Calculated properties

Compound  Space group  System  Method  Remark  Result  measured
Mg₃Pt₂AuGa₃  P6̄2m  -  PET-MAD-S 1.6 (machine-learned potential)  doubtful: it relaxed to a cell whose proportions differ from the given one's by over 8%  average volume per atom 17.4 A^3/atom  -
BeCu₂Cl₄  I4̄2m  at 4 GPa  r2SCAN meta-GGA  -  lowest ω_opt(Γ) (< 0 if imaginary) 58.09 1/cm  -
ZnAgGaTe3  Cm  -  DFT (PBEsol)  -  ΔEf -0.27 eV/atom  -
Zn₄InGaO₇  P6₃/mmc  -2.4% biaxial strain in the (0001) plane  DD-r²SCANH  -  calculated E_gap 3.76 eV  Zn4InGaO7 (amorphous): optical gap 2.85 eV (298 K, nominal target composition, film Zn content differs, Tauc plot)
TiPd₇  Fm3̄m  -1.5% biaxial strain in the (001) plane  HISS  -  calculated E_gap 0.00 eV  -
Ta3Nb3S4  Amm2  -  rev-vdW-DF2  -  average volume per atom 17.4 A^3/atom  -
BaCaAu2P2  P-3m1  on the lattice of BaCaAg2P2  r2SCAN meta-GGA  -  mean nearest-neighbour distance 2.787 Å; average Au-site bond length (3 nearest neighbors) 2.552 Å  -
Ca2AgInS4  Cm  -  r2SCAN meta-GGA  -  average volume per atom 26.8 A^3/atom  -